Calculated properties

Compound  Space group  Method  Lowest zone-center optical phonon frequency (negative if imaginary) [cm⁻¹]
Gd₂Au₂In  P4/mbm  MACE-MPA-0 (machine-learned potential)  49.72
Ni5Cu3  Cmmm  EAM (force field)  129.2